compound; case; theory; remark; change in transition-state energy from the clean surface, with both energies relative to the gas [eV]
reaction Ir(MeCp)(chd)* + O* → Ir(cyclo[C(CH2)CHCHCHCH])(chd)* + OH* on Ir(111) precovered with 5.0 O per nm²; 1.61 nm² cell, chd: 1,3-cyclohexadiene; rev-vdW-DF2; "this method missed its lab check on clean surfaces' barriers; the clean surface's cell may differ in width"; 0.38
the reaction MoH2Cp2* → MoH2(cyclo[CCHCHCHCH])(Cp)* + H* on Mo(110) precovered with 1.7 (Cp) per nm²; 1.75 nm² cell; rev-vdW-DF2; "this method missed its lab check on clean surfaces' barriers; the clean surface's value is doubtful"; 0.46
the reaction AlH3(N(CH3)3)* → AlH2(N(CH3)3)* + H* on Al/Ni-terminated NiAl(110) precovered with 1.2 acac per nm²; 1.64 nm² cell, acac: acetylacetonate; r2SCAN+rVV10//rev-vdW-DF2; "the same calculation in rev-vdW-DF2 missed its lab check on clean surfaces' barriers; the clean surface's cell may differ in width"; 0.07
dissociation step H2(a) → 2 H(a) over Ru(0001) with a Cp ligand density of 2.5 nm⁻²; 1.59 nm² surface supercell; RPBE//rev-vdW-DF2; "the clean surface's cell may differ in width; the top lies below the separated reactants or products"; 0.02
the reaction Si3H8* → SiH3SiHSiH3* + H* on Ru/Si-terminated CsCl-type RuSi(110) precovered with 1.2 dmbd per nm²; 1.7 nm² cell, dmbd: 2,3-dimethylbutadiene; rev-vdW-DF2; "this method missed its lab check on clean surfaces' barriers; the surface itself rearranges; the clean surface was searched harder than the layer; the clean surface's cell may differ in width"; 0.27
CH2CHCH2(ads) → CH2CHCH(ads) + H(ads) on CoSi2(111) (Si termination, Si precoverage 16.1 nm⁻²); 1.12 nm² surface supercell; r2SCAN+rVV10//rev-vdW-DF2; "the same calculation in rev-vdW-DF2 missed its lab check on clean surfaces' barriers; the clean surface was searched harder than the layer"; 0.16
reaction RhCp(CO)2* + O* → Rh(CO)2* + cyclo[CH(O)CHCHCHCH]* on Rh(111) precovered with 10.2 O per nm²; 1.57 nm² surface supercell; rev-vdW-DF2; "this method missed its lab check on clean surfaces' barriers; the barrier may be far too high, as the path may not begin at the reactant's lowest pose; the layer rearranges into a higher form than its reference, and a lower one may exist; the barrier may be too low, as DFT didn't follow the whole path; only an estimate, as no saddle converged; the clean surface's cell may differ in width; the clean surface's value is doubtful"; 3.03
the reaction Ti(N(CH3)2)2Cl2* → Ti(N(CH3)2)Cl2* + N(CH3)2* on Si-terminated C54-TiSi2(111) precovered with 17.6 Si per nm²; 1.36 nm² cell; RPBE//rev-vdW-DF2; "the layer has a lower arrangement that the search missed; the saddle has no imaginary mode on a rigid slab; counts from the reactant's rearranged layer; the search may have missed a lower arrangement of the layer; DFT didn't follow the whole path; it binds differently on the clean surface"; 0.42
Si3H8* → SiH3SiH2SiH2* + H* on O-precovered, Si-terminated tetragonal MoSi2(112) (12.1 O/nm²); 1.24 nm² surface supercell; rev-vdW-DF2; "this method missed its lab check on clean surfaces' barriers; the layer has a lower arrangement that the search missed; the surface itself rearranges; may include a further rebuilding of the surface; the saddle is mainly another motion than the bond's breaking; it binds differently on the clean surface"; 0.23
reaction Cu(acac)2* → Cu(acac)* + acac* on Al-terminated θ-CuAl2(001) precovered with 10.9 O per nm²; 1.83 nm² cell, acac: acetylacetonate; r2SCAN+rVV10//rev-vdW-DF2; "the same calculation in rev-vdW-DF2 missed its lab check on clean surfaces' barriers; the layer has a lower arrangement that the search missed; the surface itself rearranges; counts from the reactant's rearranged layer; the top may be too high, as its layer is in a higher form than the reactant's; only an estimate, as no saddle converged; it binds differently on the clean surface; the clean surface's cell may differ in width; the clean surface's value is doubtful; further bonds break past the saddle"; -0.22
CH2CHCH2* → CH2CHCH* + H* on Si-precovered Co/Si-terminated CoSi(100) (13.7 Si/nm²); 1.17 nm² surface supercell; r2SCAN+rVV10//rev-vdW-DF2; "the same calculation in rev-vdW-DF2 missed its lab check on clean surfaces' barriers; the barrier may be far too high, as the path may not begin at the reactant's lowest pose; the slab's lower magnetic state isn't used"; 0.54
reaction HCl* → Cl* + H* on Al/Sc-terminated Al3Sc(111) precovered with 8.6 Cl per nm²; 1.16 nm² surface supercell; optB88-vdW//rev-vdW-DF2; "the same calculation in rev-vdW-DF2 missed its lab check on clean surfaces' barriers; the clean surface's value is doubtful; it binds differently on the clean surface"; 0.52